Simulation summary

r²SCAN run on indium gallium oxide (amorphous, 1 In per 5 Ga), In atom (bonded to 5 O; to 6 O without the defect; 3.74 Å from the defect) at interstitial H (charge -1; as H on metal; nearest metals Ga at 1.6 Å, Ga at 2.3 Å, Ga at 2.4 Å, Ga at 2.8 Å and Ga at 3.0 Å) (remark: such values missed their lab check, which had only other elements; a learned potential made the glass; usually not the lowest form at this charge) finished: quadrupole coupling C_Q of ¹¹⁵In = 345 MHz, field-gradient asymmetry η = 0.72